Simulation summary

transition-state theory on r2SCAN+rVV10 (no better than guessing on published processes) gives the initial uptake of methoxo(methyl)bis(methylcyclopentadienyl)hafnium after the inhibitor pyridine (100 Pa; a layer with a one-molecule gap in each cell wherever it stays) on clean Cu(111) compared with amorphous SiO2 with an OH density of 4.1 nm⁻² (precursor at 10 Pa) (remark: this method missed its lab check on sticking probabilities; first steps on ideal surfaces, not a film's selectivity; one patch of a glass that a learned potential made; the limits are for a further step that takes 1 s or no time; the reference surface relaxed to a lower form; the slab has a lower form; this approach missed its lab check on selectivity; uptake on Cu(111) may be too low) a lower bound on log10(r_uptake on Cu(111) / r_uptake on SiO2) at 150 °C of -22.9, a lower bound on log10(r_uptake on Cu(111) / r_uptake on SiO2) at 250 °C of -21.4, a lower bound on log10(r_uptake on Cu(111) / r_uptake on SiO2) at 350 °C of -4.3, an upper limit of log10 of the uptake rate on Cu(111) over that on SiO2 at 150 °C of -9.9, an upper limit of log10 of the uptake rate on Cu(111) over that on SiO2 at 250 °C of -8.4 and an upper limit of log10 of the uptake rate on Cu(111) over that on SiO2 at 350 °C of 0.0.